Computed values

Within DFT-HSE06, LaAgGa (space group P63/mmc) is found to have a formation energy of -0.51 eV/atom.

CdGaSbSe (space group R3m, No. 160) was studied in DFT-PBEsol, where its elastic constant C44 equals 19.69 GPa, its Poisson's ratio (Hill average) equals 0.302, its longitudinal speed of sound in a polycrystal equals 3.842 km/s, its transverse speed of sound in a polycrystal equals 2.047 km/s and its elastic Debye temperature equals 223.2 K.

Within DFT-HSE06, In6WO12 (space group R-3, No. 148) ((11-20) in-plane biaxial strain of +0.75%) is found to have a theoretical band gap of 3.60 eV.

Within DFT-PBEsol, RhCu7 (space group Fm-3m, No. 225) is found to have a formation energy of 0.01 eV/atom.

Within DFT-HSE06, Ba6Bi3N2 (space group I4/mmm, No. 139) (remark: doubtful: it relaxed to a cell whose proportions differ from the given one's by over 8%) is found to have a density of states within about 0.4 eV of the Fermi level of 0.600 states/eV per atom.

Within DFT-HSE06, BaAl4Se7 (space group C2/c, No. 15) is found to have a theoretical smallest direct gap of 2.740 eV.

Within r2SCAN+D3(BJ), carbon dioxide-III (8 GPa) (remark: doubtful: two programs disagree under rVV10) is found to have a theoretical band gap of 6.88 eV.

Within r2SCAN+D3(BJ), CuIrI6 (space group C2/m, No. 12) (remark: doubtful: it includes the strain energy of another functional's geometry) is found to have a formation energy of -0.36 eV/atom.

Within DFT-r2SCAN, MgFePd6 (space group I4mm, No. 107) is found to have a density of states within about 0.2 eV of the Fermi level of 0.713 states/eV per atom, a spin polarisation near the Fermi level of -48.11 % and a largest spin moment on one atom of 3.520 μB.

Within DFT-PBEsol, HfVMo2N4 (space group P3m1) (+1% biaxial strain in the (0001) plane) is found to have a volume of 10.0 Å³/atom.

CaLa2O4 (space group Fd-3m) was studied in DFT-PBEsol, where its volume equals 18.2 Å³/atom.

MnAl2GeO6 (space group R3, No. 146) (in the unit cell of MnAl2SnO6) was studied in DFT-r2SCAN, where its elastic constant C44 equals 72.29 GPa, its largest spin moment on one atom equals 4.320 μB, its Poisson's ratio (Hill average) equals 0.271, its longitudinal speed of sound in a polycrystal equals 7.875 km/s, its transverse speed of sound in a polycrystal equals 4.417 km/s and its elastic Debye temperature equals 680.4 K.